Calculated properties

thermal ALD of iridium from cyclopentadienylbis(ethylene)iridium(I) and (CH3)3CNH2 on Ir(111), doses: 10 Pa for 2 s then 100 Pa for 10 s, with 5 s purges by a mean-field microkinetic model on r2SCAN+rVV10//rev-vdW-DF2 (worse than guessing on published processes) (remark: this model missed its lab check; the model has no sink for the precursor's carbon, so any that stays limits growth; no growth of Ir, with solid C favoured; that may be false, as this functional puts deposition too far uphill) -> net Ir atom uptake per ALD cycle at 100 °C 0.00 atoms/nm², net Ir atom uptake per ALD cycle at 200 °C 0.00 atoms/nm², net Ir atom uptake per ALD cycle at 300 °C 0.00 atoms/nm², net Ir atom uptake per ALD cycle at 400 °C 0.00 atoms/nm²
thermal ALD of IrSi on Si-terminated IrSi(011) (b < a < c setting) using Ir(acac)3 followed by Si2H6, doses: 10 Pa for 2 s then 100 Pa for 10 s, with 5 s purges, acac: acetylacetonate by a mean-field microkinetic model on rev-vdW-DF2 (worse than guessing on published processes) (remark: this model missed its lab check; growth from the precursor alone may be false; the model has no sink for the precursor's carbon, so any that stays limits growth; no growth of IrSi, with solid SiO2 favoured; that may be false, as this functional puts deposition too far uphill; not yet steady) -> net Ir atom uptake per ALD cycle at 200 °C 0.00 atoms/nm², net Si atom uptake per ALD cycle at 200 °C 0.0053 atoms/nm²